rhombohedral ordered Ga₀.₅Al₀.₅As₀.₅Sb₀.₅ (space group R3m), -2% (101̄0) biaxial strain / PET-MAD-S 1.6 (machine-learned potential) / lowest optical phonon at the zone centre (negative if imaginary) 55.23 cm⁻¹